1. ZrCoGe (Pnma), (001) surface, 7.1 Å film: DFT (LDA) density of states within about 0.2 eV of the Fermi level 1.099 states/eV per atom
2. CuNbSe2(11-20) surface (P63mc), 3.5 Å thick film: BEEF-vdW density of states within about 0.2 eV of the Fermi level 1.051 states/eV per atom
3. Sc5Ti3N8 (R-3m), neutral Ti-on-Sc antisite (site 3 of 3), 32-atom cell, from the pure elements: MACE-MPA-0 (machine-learned potential) defect formation energy 0.57 eV
4. Ir3V (Pm-3m), Pd atom occupying an Ir lattice site (Pd_Ir), sublattice concentration 1/24: MACE-MPA-0 (machine-learned potential) substitution energy 0.53 eV
5. Sn2Au2Sr(100) surface (P21/m), 9.5 Å thick film: DFT (r2SCAN) mean distance to the nearest neighbour 2.856 Å, distance between the film's outermost nuclei 8.094 Å, shortest distance between two atoms 2.713 Å
6. Co3Se4O10Cl2 (C2/m), Cu substituting for Co (site 2 of 2), 1 in 6: CAM-B3LYP calculated gap between filled and empty levels 6.196 eV, net spin moment of the cell 16 μB, largest spin moment on one atom 2.710 μB
7. In4AlP2As3 (Cm), (010) surface, 4.2 Å film: DFT (r2SCAN) calculated smallest direct gap 2.044 eV
8. HgCdS2(11-20) surface (P3m1), 8.3 Å thick film: DFT-PBEsol surface energy 0.29 J/m²
9. Zn3BeS2Se2(11-20) surface (R3m), 7.6 Å thick film: DFT-PBEsol surface energy 0.46 J/m²
10. A15 Mo3Ge (Pm-3n), Li substituting for Mo, 1 in 24: DFT-PBEsol density of states within about 0.4 eV of the Fermi level 0.500 states/eV per atom
11. BiSnCs (P63mc): DFT-PBEsol energy of formation -0.30 eV per atom
12. K3Mg2ZnAs3O12 (C2): DD-RSH-CAM calculated band gap 8.58 eV